Computed values

## bilayer of α-In2Se3-type Ga2Te3 (fourfold side down) with its upper layer shifted 5/6 of the cell's long diagonal from AbBcA AbBcA stacking, sites lettered from the bottom, anions in capitals, AbBcA BcCaB is at 1/3
r2SCAN+rVV10 results
remark: not checked against measurements; rough, as the gap is nearly or fully closed; a layer's own planes slip at some shifts, so it may keep its form only by symmetry
relative energy with respect to AbBcA BcCaB stacking: 25.87 meV per unit cell
interlayer distance between facing atomic planes: 3.571 Å
potential step (top vacuum minus bottom vacuum): -1005.9 mV

## elementary step (CH3)2NNH2* → CH3N(CH2)NH2* + H* over Ru(0001) in the presence of 1.3 adsorbed PhEt molecules per nm², 1.59 nm² cell, PhEt: ethylbenzene
r2SCAN+rVV10//rev-vdW-DF2 results
remark: the same calculation in rev-vdW-DF2 missed its lab check on clean surfaces' barriers; any barrier to entering the layer is left out
transition-state level on the energy profile, with the gas-phase reactant as zero: -0.93 eV

## reaction Al(CH3CH(CH2)CH3)3* → Al(CH3CH(CH2)CH3)2* + CH3CH(CH2)CH3* on Al-terminated RuAl(100) precovered with 1.9 acac per nm², 1.61 nm² cell, acac: acetylacetonate
rev-vdW-DF2 results
remark: this method missed its lab check on clean surfaces' barriers; the barrier may be too high, as the path starts above the reactants' lowest state; only an estimate, as no saddle converged
energy barrier for the surface reaction from the adsorbed initial state: 1.01 eV

## bare rutile TiO2(110), N atom (in C6H18HfN3; bonded to 2 C and Hf, and to Ti of the surface; one of 2 alike) of reacted Hf(NMe2)4 (split into C6H18HfN3 (on O and Ti) and C2H6N (on Ti)), coverage 0.87 per nm²
HSE06 ΔSCF on r2SCAN+rVV10 geometries results
remark: not checked against measurements; other products may be lower
N 1s core-level shift with respect to N bound to 2 C and Hf in gas-phase Hf(NMe2)4: 1.03 eV

## gas-phase oxidative addition of GeH4 to Ru(C6H6) to form RuH(C6H6)(GeH3)
CCSD(T)//ωB97X-D3(BJ) (ωB97X-V for some structures) results
remark: the same calculation in ωB97M-V missed its lab check on transition metals' reaction enthalpies
298 K reaction enthalpy: -194.0 kJ/mol

## surface-hydroxylated α-Al2O3(1-102) with both non-bridging (4.1 nm⁻²) and bridging (4.1 nm⁻²) OH, band of the O-H stretch of hydrogen-bonded OH bonded to three Al (4 modes per cell) at the reacting site before the step O-H* + HfCl4 → O-HfCl3* + HCl, slab model with a cell area of 1.2 nm²
r2SCAN+rVV10 results
remark: such values missed their lab check in r2SCAN+rVV10
intensity-weighted band center in the harmonic approximation: 2860 cm^-1
harmonic wavenumber after deuteration (H → D): 2090 cm^-1

## a-SiOₓ (x = 1.5, Si44O66 model), reaction Si-O + H2 → Si-H + H-O of one molecule with one Si-O bond, lowest among the bonds of this kind examined
r2SCAN+rVV10 results
remark: barely checked against measurements; the glass is a bond-switching model; probably about 0.2 eV too low, to judge by coupled cluster on molecules
ETS (vs. free gas + empty glass): 1.81 eV

## amorphous InGaZnO_x (In/Ga/Zn molar ratio 3/1/1), O atom (bonded to 2 In and 2 Zn at 1.91 to 2.24 Å), pristine, quenched model 8
r2SCAN with semicore states results
remark: such values missed their lab check; a learned potential made the glass
¹⁷O quadrupole coupling constant (C_Q): 2.36 MHz

## bixbyite In2O3 in Ia-3, Mg on In's site next to W on In's site, charge +2, on the In site with 6 O at 2.18 Å and the In site with 6 O at 2.13 to 2.23 Å, atom: W with 6 O at 1.85 to 2.11 Å, part of the defect
r2SCAN ΔSCF results
remark: such values missed their lab check, which had only other elements
W 4f XPS chemical shift vs. W on the In site (q = +3): -0.39 eV
initial-state component of the W 4f XPS chemical shift, referenced to tungsten substituting for indium in the +3 charge state: -0.41 eV
final-state contribution to the W 4f core-level shift relative to W on the In site in charge state +3: 0.02 eV

## amorphous InGaZnO_x (In/Ga/Zn molar ratio 1/3/6), Zn atom (bonded to 4 O; 2.57 Å from the defect) at interstitial H (charge +1; as a hydroxyl; nearest metals Ga at 2.4 Å, Zn at 2.6 Å, Zn at 2.6 Å, Ga at 2.8 Å and Zn at 3.1 Å)
HSE06 on r2SCAN geometries results
remark: such values missed their lab check; a learned potential made the glass
C_Q(⁶⁷Zn): 22.6 MHz

## gas-phase MoCl4 + GeH3 abstraction product complex before separation into MoCl3 and GeH3Cl, spin quartet
ωB97M-V//ωB97X-D3(BJ) results
remark: not checked against measurements
enthalpy at 298 K with respect to the infinitely separated reactants: -115.5 kJ/mol

## a shorted capacitor of polar (Pca21) Hf0.5Zr0.5O2 (001) between Ti-ended TiN(111) electrodes, 8 cation planes thick, ordered alloy, rock-salt TiN strained to fit the film, abrupt single-domain model, polarization counted from cubic fluorite, with Mo in place of the metal of the electrode's first plane at its top interface, polarized away from the top interface
HSE06 band edges on the r2SCAN+rVV10 line-up results
remark: this method missed its lab check; the film became distorted at an interface
EC − EF at the interface that the polarisation points away from: 1.79 eV
EC − EF at the interface that the polarisation points towards: 0.82 eV
hole barrier height for polarization directed away from the interface: 3.94 eV
p-type Schottky barrier with polarisation pointing towards the interface: 4.91 eV

## zirconium silicate (ZrSiO4) in I41/amd, V_Zr, charge -1, spin 1/2, about C1 symmetry, nucleus: O with 1 Si at 1.61 Å and 2 Zr at 2.14 to 2.29 Å, 2.75 Å from the atom with the most spin
r2SCAN on HSE06 geometries results
remark: this charge is never the stable one; the state is in doubt
e²qQ/h for ¹⁷O: -2.51 MHz
site spin magnetisation (Voronoi-cell integration): 0.029 electrons

## (2×1)-reconstructed Si(100) surface with each dimer atom capped by a single F, etch step F2(g) → 2 F (together on the site's own Sn), with the surface's Si-Sn parted, and Si-F formed, and Sn-F parted (the first reaction of F2 near the Sn-Si dimer bond of (*Si)2(*SiF)SnF; Sn in place of the reacting Si atom), lateral cell size: 1.18 nm²
r2SCAN+rVV10 results
remark: not checked against measurements
ΔE_ads prior to reaction (< 0 when bound): -0.21 eV
ΔE_rxn from isolated reactants to product: -6.51 eV

## amorphous indium zinc oxide with an atomic In:Zn ratio of 1:2, In atom (bonded to 5 O at 2.07 to 2.28 Å) (the lower in coupling of 2 such), pristine, quenched model 6
r2SCAN with semicore states results
remark: such values missed their lab check, which had only other elements; a learned potential made the glass
C_Q(¹¹⁵In): -208 MHz

## slab model of the orthorhombic Pca21 Hf0.5Zr0.5O2 (001) surface (free-standing, 6 cation layers), polar axis c, Hf and Zr in alternate planes, with 2 × (O replaced by NH) on each face per 26 Å² cell, faces named by its polarization as cut
one-shot HSE06 on r2SCAN+rVV10 orbitals and geometries results
remark: not checked against measurements; the film left that phase as it relaxed, and what it became depends on the search; rough, as the bare film leaves this phase
energy per O-to-NH exchange on the clean film by reaction with NH3 and loss of H2O (products minus reactants): 0.993 eV

## a shorted capacitor of polar (Pca21) HfO2 (001) between Co-ended CoSi2(001) electrodes, 8 cation planes thick, fluorite-type CoSi2 strained to fit the film, abrupt single-domain model, polarization counted from cubic fluorite, polarized from bottom to top, with one O moved from the film's outermost layer into the electrode at the top interface, one per 52 Å², neutral cell
r2SCAN+rVV10 results
remark: this method missed its lab check; the electrode is strained by up to 5.6%
net energy of relocating that O atom into the electrode: 3.48 eV

## near-interface Hf_Al in an a-HfO2/a-Al2O3 stack, distance to interface 1 = 2.1 Å, in a-Al2O3, O coordination number 5
DFT-HSE06 results
remark: one site in one model; one charge is only metastable; the glass itself may hold the carrier; this method missed its lab check
(+1/0) charge transition level above the VBM of amorphous HfO2: 5.40 eV
trap depth below the conduction band of amorphous HfO2, +1/0 transition: 0.15 eV
(+1/0) charge transition level above the VBM of amorphous Al2O3: 5.47 eV
trap depth below the conduction band of amorphous Al2O3, +1/0 transition: -0.04 eV

## ordinary Si–O bond near the interface between the SiO2 film and Si0.5Ge0.5(001) strained to match Si, 0.8 Å into the amorphous SiO2 from interface 1, total charge 0, reaction: among the atoms of Si-O + H2O, a step that breaks O-H and forms Si-O, Si-O and O-H
RPBE results
remark: one path at one site in one model; a more direct path may be much lower; not checked against measurements
energy of the transition state with respect to the neutral site plus free H2O: 2.45 eV

## isolated Na atom on a single MoSe2 layer
transition-state theory on rev-vdW-DF2 with r2SCAN+rVV10's prefactor results
remark: the same calculation in r2SCAN+rVV10 missed its lab check on barriers; only a scale, as the barrier is under 3 kT
Γ_hop per path in the easiest direction at 25 °C: 2.3e+11 s⁻¹
Γ_hop per path in the easiest direction at 100 °C: 3.8e+11 s⁻¹
Γ_hop per path in the easiest direction at 250 °C: 6.6e+11 s⁻¹
Γ_hop per path in the easiest direction at 400 °C: 8.9e+11 s⁻¹

## low-density a-InGaZnO4 (ρ = 5.24 g/cm³), O atom (bonded to 2 In and 2 Zn; 3.36 Å from the defect) at an O vacancy with one H 3.7 Å away (charge -1; as H on metal; the missing O was bonded to 1 In and 2 Zn; the metals nearest to the vacant site are In at 1.7 Å, Zn at 1.8 Å, Zn at 1.9 Å, Zn at 2.5 Å and Zn at 3.2 Å)
HSE06 on r2SCAN geometries results
remark: such values missed their lab check; a learned potential made the glass; metals trap two of the electrons, and in HSE06 such forms are almost never as stable as charge +1
¹⁷O quadrupole coupling constant (C_Q): 1.98 MHz

## interstitial B in a stack of amorphous HfO2 and amorphous SiO2 between TiN(001) electrodes with 1.7 more O per nm², 1.5 Å from the electrode's outer plane at interface 1 (with the amorphous HfO2), 8.6×10¹³ per cm²
DFT-HSE06 results
remark: one site in one model; includes a wider rearrangement of the stack; not checked against measurements
formation energy at the electrode's Fermi level (against α-rhombohedral B): 1.34 eV

## a 4-atom Ta cluster on bare GaN(10-10), lowest form found, unreacted with the surface
HSE06+D3(BJ)//r2SCAN+rVV10 results
remark: the same calculation in r2SCAN+rVV10 missed its lab check; the intact adatom is only metastable; rests on an intact structure that is metastable against reacting with the surface; the flat form isn't level
average adatom–adatom binding energy per atom of the cluster, isolated-adatom reference (positive = attractive): 0.47 eV

## LaAlO3 with an amorphous structure, one Ar atom, at one cell's bottleneck, in a ring of 4 Al, 2 La and 6 O atoms, centred 1.13 Å from the nearest atom of the undisturbed glass, closest contact Ar to O 2.59 Å
r2SCAN on r2SCAN+rVV10 geometries results
remark: not checked against measurements; a learned potential made the glass; bonds of the glass change
gas permeation barrier, taken as the maximum insertion energy along the easiest path through the glass with respect to the free gas: 3.90 eV